PBE0-D3(BJ)//ωB97X-D3(BJ) run on gas-phase ion-pair formation e⁻ + RuCpH → RuCp⁺ + H⁻ + e⁻ (remark: not checked against measurements) finished: 0 K thermochemical threshold energy = 8.23 eV
CCSD(T)//ωB97X-D3(BJ) run on O⁻ production by DEA to gas-phase SeOF4 with SeF4 as the neutral fragment (remark: not checked against measurements) finished: 0 K thermochemical threshold energy = 0.60 eV
r2SCAN-D4//ωB97X-D3(BJ) run on ion-pair production in the gas phase (e + MnI(CO)4 → Mn(CO)4⁺ + I⁻ + e) (remark: not checked against measurements; a ground state's spin is unsure) finished: 0 K thermochemical threshold energy = 7.69 eV
r2SCAN-D4//ωB97X-D3(BJ) run on fragmentation of an isolated MnI(CO)2 molecule into MnI(CO)⁻ and CO upon electron attachment (remark: not checked against measurements) finished: 0 K thermochemical threshold energy = -0.72 eV
ωB97M-V//ωB97X-D3(BJ) run on gas-phase ion-pair formation e⁻ + Si2Me6 → SiMe2(SiMe3)⁺ + CH3⁻ + e⁻ (remark: not checked against measurements) finished: 0 K thermochemical threshold energy = 9.69 eV
ωB97M-V//ωB97X-D3(BJ) run on dissociative electron attachment to gas-phase SiHF2Cl yielding SiF2Cl⁻ + H (remark: not checked against measurements) finished: 0 K thermochemical threshold energy = 1.39 eV
B2GP-PLYP-D3(BJ)//ωB97X-D3(BJ) run on the gas-phase dissociative ionization e⁻ + GaCl2(OH) → GaCl2⁺ + OH + 2 e⁻ (remark: not checked against measurements) finished: 0 K thermochemical threshold energy = 12.35 eV
B2GP-PLYP-D3(BJ)//ωB97X-D3(BJ) run on the gas-phase dissociative ionization e⁻ + In(C5Me5)Me2 → InMe2 + C5Me5⁺ + 2 e⁻ (remark: not checked against measurements) finished: 0 K thermochemical threshold energy = 9.19 eV
ωB97M-V//ωB97X-D3(BJ) run on ion-pair production in the gas phase (e + SO2F2 → SO2F⁺ + F⁻ + e) (remark: not checked against measurements) finished: 0 K thermochemical threshold energy = 11.81 eV
B2GP-PLYP-D3(BJ)//ωB97X-D3(BJ) run on gas-phase EI fragmentation TiF4(CO) + e⁻ → [TiF3(CO)]⁺ + F + 2e⁻ (remark: not checked against measurements) finished: 0 K thermochemical threshold energy = 13.63 eV
r2SCAN-D4//ωB97X-D3(BJ) run on gas-phase ion-pair formation e⁻ + TaCl5(NHMe2) → TaCl4(NHMe2)⁺ + Cl⁻ + e⁻ (remark: not checked against measurements) finished: 0 K thermochemical threshold energy = 6.68 eV
PBE0-D3(BJ)//ωB97X-D3(BJ) run on gas-phase dissociative electron attachment e⁻ + BHEt2 → BHEt + C2H5⁻ (remark: not checked against measurements) finished: 0 K thermochemical threshold energy = 4.54 eV